{"compound": "Mn2Ni8Ga3Al2Si", "space_group": "P4mm", "method": "Meep, on r2SCAN", "dense-line contrast of the mask [%]": 96.5, "mask ΔBF between two pitches [nm]": 5.5}
{"compound": "Rh₅Sc₄Ca", "space_group": "No. 123", "method": "Meep, on r2SCAN", "dense-line contrast of the mask [%]": 91.9, "mask ΔBF between two pitches [nm]": 12.1}
{"compound": "Al₃W₄B₄", "space_group": "No. 71", "method": "Meep, on r2SCAN+rVV10", "dense-line contrast of the mask [%]": 92.7, "mask ΔBF between two pitches [nm]": 6.6}
{"compound": "SnAu₂Pa", "space_group": "No. 139", "method": "Meep, on r2SCAN", "dense-line contrast of the mask [%]": 94.2, "mask ΔBF between two pitches [nm]": 7.4}
{"compound": "Ta₄GeTe", "space_group": "No. 129", "method": "Meep, on r2SCAN", "dense-line contrast of the mask [%]": 92.7, "mask ΔBF between two pitches [nm]": 8.1}
{"compound": "CrB-type manganese monoboride", "method": "Meep, on r2SCAN", "dense-line contrast of the mask [%]": 95.9, "mask ΔBF between two pitches [nm]": 6.1}
{"compound": "δ-SnAu", "space_group": "No. 194", "method": "Meep, on r2SCAN", "dense-line contrast of the mask [%]": 93.4, "mask ΔBF between two pitches [nm]": 14.2}
{"compound": "TaWRe2", "space_group": "Fm-3m", "method": "Meep, on r2SCAN", "dense-line contrast of the mask [%]": 90.7, "mask ΔBF between two pitches [nm]": 8.8}
{"compound": "Ir₃HfSc₂", "space_group": "No. 65", "method": "Meep, on r2SCAN", "dense-line contrast of the mask [%]": 92.5, "mask ΔBF between two pitches [nm]": 8.2}
{"compound": "OsReB₄", "space_group": "No. 187", "method": "Meep, on r2SCAN", "dense-line contrast of the mask [%]": 96.3, "mask ΔBF between two pitches [nm]": 5.4}
{"compound": "AlGaRu₂", "space_group": "No. 225", "method": "Meep, on r2SCAN+rVV10", "dense-line contrast of the mask [%]": 99.7, "mask ΔBF between two pitches [nm]": 15.0}
{"compound": "Ni₂WHfB₂", "space_group": "No. 31", "method": "Meep, on r2SCAN", "dense-line contrast of the mask [%]": 96.1, "mask ΔBF between two pitches [nm]": 5.7}